| Compound | Case | Theory | Remark | Result |
|---|---|---|---|---|
| extra hydrogen atom in an interstitial position near the (001) Si/SiO2 boundary (atomistic model 2) | 0.1 Å into the Si from interface 2, bonded to 2 Si at charge +1, bonded to 1 Si at charge -1, Fermi level at the VBM of Si, against H2 molecules | DFT-HSE06 | one site in one model; not checked against measurements | formation energy (q = 0) 0.93 eV; formation energy (q = -1) 2.10 eV |
| Rh(C2H5)Cl2/Rh(111) adsorption system | - | optB88-vdW//rev-vdW-DF2 | the same calculation in rev-vdW-DF2 missed its lab check | formation energy referenced to solid Rh and gas-phase CH4, HCl and H2 -0.40 eV |
| CH3CH2CH2* on tetragonal MoSi2(110) (Mo/Si termination) | - | optB88-vdW//rev-vdW-DF2 | the same calculation in rev-vdW-DF2 missed its lab check | ΔE_f [CH4(g)/H2(g) reference] 1.34 eV |
| interstitial O2 in amorphous In-Ga-O (In:Ga = 1:2) | void-adjacent site where it sits as triplet O2 in charge state 0, neither O bonded to a metal, E_F at the CBM, relative to O2 gas | HSE06 (relaxed in HSE06) | a learned potential made the glass; not checked against measurements, and a related check on crystals missed; without dispersion; one site in one model | defect formation energy, q = 0 1.19 eV; defect formation energy, q = -1 0.65 eV |
| OSiO adsorbate on the aluminum-terminated (001) face of θ-CuAl2 | - | optB88-vdW//rev-vdW-DF2 | the same calculation in rev-vdW-DF2 missed its lab check; the surface itself rearranges | energy of formation from H2O(g), SiH4(g) and H2(g) -3.62 eV |
| CCC(CH2)CO/Ru(10-15) adsorption system | - | optB88-vdW//rev-vdW-DF2 | the same calculation in rev-vdW-DF2 missed its lab check | energy of formation from CH4(g), H2O(g) and H2(g) 5.04 eV |
| CCHCHCCHC adsorbate on (021)-oriented C49 TiSi2 terminated by its Si plane (lattice constants a < c < b) | - | r2SCAN+rVV10//rev-vdW-DF2 | the same calculation in rev-vdW-DF2 missed its lab check | ΔE_f [CH4(g)/H2(g) reference] 7.88 eV |
| interstitial O in amorphous In-Ga-Zn oxide (In:Ga:Zn = 2:1:1) | at a site where it rests at charge 0 as a peroxide ion, with O bonded to Ga at 2.05 Å, In at 2.49 Å, In at 2.60 Å, and O bonded to In at 2.15 Å, In at 2.21 Å, Fermi level at the conduction band minimum, against ½O2 | DFT-r2SCAN | a learned potential made the glass; not checked against measurements, and a related check on crystals missed; one site in one model | defect formation energy, q = -2 -0.66 eV |
| BBB adsorbate on the Al/Rh-terminated RhAl(110) facet | - | r2SCAN+rVV10//rev-vdW-DF2 | the same calculation in rev-vdW-DF2 missed its lab check | ΔE_f [BH3(g)/H2(g) reference] -1.75 eV |
| interstitial fluorine in amorphous indium zinc oxide (In:Zn = 1:1) | fluoride site at q = -1, F–Zn bond lengths 2.00, 2.11 and 2.27 Å, E_F at the CBM, referenced to ½F2 | DFT-HSE06 | a learned potential made the glass; not checked against measurements; one site in one model | defect formation energy, q = -1 -2.47 eV |
| interstitial H in a non-crystalline In-Ga-Zn mixed oxide (In:Ga:Zn = 2:2:1 by moles of metal) | mean over 4 sites with 1 Ga around the site, Fermi level at the conduction band minimum, against ½H2 | DFT-HSE06 | a learned potential made the glass; not checked against measurements | defect formation energy ΔE_f(q = -1) with q = -1 limited to hydride geometries 0.76 eV |
| chlorine incorporated in place of oxygen in an amorphous Ga-Zn-O network (Ga-to-Zn ratio of 1 to 1) | in place of an O atom that was bonded to Ga at 1.83 and 1.88 Å and Zn at 1.99 Å, Fermi level at the bottom of the conduction band, with 1/2 Cl2 and 1/2 O2 as references | DFT-r2SCAN | a learned potential made the glass; not checked against measurements; one site in one model; includes a lasting rearrangement of the glass | defect formation energy, q = +1 2.22 eV |
| Ta(HF)NF2* on the N-terminated ε-TaN(10-11) surface | - | rev-vdW-DF2 | this method missed its lab check; some starts fell apart, so it may be short-lived | formation energy referenced to solid Ta and gas-phase HF, NH3 and H2 -5.74 eV |
| atomic N adsorbed on Ni-terminated δ-Ni2Si(100) (axes b < a < c) | - | RPBE//rev-vdW-DF2 | the same calculation in rev-vdW-DF2 missed its lab check | ΔE_f [NH3(g)/H2(g) reference] 1.36 eV |
| N on O's site in amorphous In-Ga oxide (In:Ga = 1:5) | at an O site originally bonded to Ga at 1.87 Å, Ga at 1.91 Å, Ga at 1.92 Å, Fermi level at the conduction band minimum, against ½N2 and ½O2 | DFT-r2SCAN | a learned potential made the glass; not checked against measurements, and a related check on crystals missed; a single hole may be bound too weakly; one site in one model | defect formation energy, q = 0 4.18 eV |
| CH2CHC adsorbed on Si-terminated ZrSi2(021) (axes c < a < b) | - | r2SCAN+rVV10//rev-vdW-DF2 | the same calculation in rev-vdW-DF2 missed its lab check | ΔE_f [CH4(g)/H2(g) reference] 3.23 eV |
| interstitial Cl in amorphous In-Ga-Zn oxide (In:Ga:Zn = 5:1:6) | at a site where it rests at charge -1 as a chloride ion, with Cl bonded to Zn at 2.31 Å, Zn at 2.37 Å, In at 2.98 Å, Fermi level at the conduction band minimum, against ½Cl2 | HSE06 (relaxed in HSE06) | a learned potential made the glass; not checked against measurements; one site in one model | defect formation energy, q = -1 -0.69 eV |
| AlH2(N(CH3)3)* on mixed Al/Sc-terminated Al3Sc(111) | - | RPBE//rev-vdW-DF2 | the same calculation in rev-vdW-DF2 missed its lab check | formation energy referenced to solid Al and gas-phase CH4, NH3 and H2 2.54 eV |
| N on O's site in amorphous InGaZnO4 of low density (5.24 g/cm³) | mean over sites, Fermi level at the conduction band minimum, against ½N2 and ½O2 | HISS | a learned potential made the glass; not checked against measurements, and a related check on crystals missed | defect formation energy, q = +1 6.57 eV; defect formation energy, q = -1 3.64 eV |
| one F atom replacing one O atom in amorphous In-Ga-Zn oxide (In:Ga:Zn atomic ratio 4:2:3) | n-type limit (E_F at the CBM), chemical potentials set by ½F2 and ½O2, original first shell of the O site: Zn at 1.94 Å, In at 2.12, 2.24 and 2.28 Å | DFT-r2SCAN | a learned potential made the glass; not checked against measurements; one site in one model | defect formation energy, q = +1 -1.26 eV |
| Co(CH3C(O)CHC(CH2)O)(acac)2 adsorbed on Al/Co-terminated CoAl(110) | acac: acetylacetonate | RPBE//rev-vdW-DF2 | the same calculation in rev-vdW-DF2 missed its lab check; close to its periodic image, so may depend on the cell's size | formation energy referenced to solid Co and gas-phase CH4, H2O and H2 21.16 eV |
| Ti(CH3C(CH2)CH3)I3 adsorbed on Al-terminated Al3Ti(110) | - | rev-vdW-DF2 | this method missed its lab check; some starts fell apart, so it may be short-lived | formation energy referenced to solid Ti and gas-phase CH4, HI and H2 -2.51 eV |
| SiBrCl2/Mo3Si(110) (Si-terminated) | - | RPBE//rev-vdW-DF2 | the same calculation in rev-vdW-DF2 missed its lab check | formation energy (gas-phase reference states: HCl, SiH4, HBr, H2) -2.67 eV |
| Al(Me-amd)(C2H5) on NiAl(110) terminated by both Al and Ni | Me-amd: N,N'-dimethylacetamidinate | optB88-vdW//rev-vdW-DF2 | the same calculation in rev-vdW-DF2 missed its lab check | formation energy referenced to solid Al and gas-phase CH4, NH3 and H2 2.84 eV |
| CCHCHCHC/Mo(110) adsorption system | - | optB88-vdW//rev-vdW-DF2 | the same calculation in rev-vdW-DF2 missed its lab check | ΔE_f [CH4(g)/H2(g) reference] 3.69 eV |
| chlorine incorporated in place of oxygen in an amorphous In-Zn-O network (In-to-Zn ratio of 1 to 3) | n-type limit (E_F at the CBM), ½Cl2 and ½O2 reservoirs, O site with pre-defect bonds Zn–O 1.95, 1.98, 2.01 Å and In–O 2.22 Å | DFT-r2SCAN | a learned potential made the glass; not checked against measurements; one site in one model | defect formation energy, q = +1 1.62 eV |
| CH3N adsorbed on the (010) surface of NiSi with mixed Ni/Si termination (lattice parameters b < a < c) | - | optB88-vdW//rev-vdW-DF2 | the same calculation in rev-vdW-DF2 missed its lab check | energy of formation from CH4(g), NH3(g) and H2(g) -0.10 eV |
| SiH2 adsorbed on Si-terminated TiSi(210) (axes b < c < a) | - | rev-vdW-DF2 | this method missed its lab check | ΔE_f [SiH4(g)/H2(g) reference] -0.64 eV |
| Hf vacancy in amorphous Hf41Si11N48 | averaged over sites | RPBE on r2SCAN geometries | not checked against measurements; a learned potential made the glass; sites were chosen for an easy hop of the host's atom | E_f (vs. bulk Hf) 2.23 eV |
| interstitial fluorine in amorphous gallium zinc oxide (Ga:Zn = 1:2) | fluoride site at q = -1, F–Zn bond lengths 2.04, 2.07 and 2.23 Å, E_F at the CBM, referenced to ½F2 | DD-PBE0 | a learned potential made the glass; not checked against measurements; one site in one model | defect formation energy, q = -1 -4.16 eV |
| Co(CH2CHCH)/CoSi2(111) (Si-terminated) | - | r2SCAN+rVV10//rev-vdW-DF2 | the same calculation in rev-vdW-DF2 missed its lab check | E_f [reference phases: Co(s), CH4(g), H2(g)] 2.85 eV |
| Co(CH2CHCH2)(CO)/Co(0001) adsorption system | - | rev-vdW-DF2 | this method missed its lab check | formation energy referenced to solid Co and gas-phase CH4, H2O and H2 3.96 eV |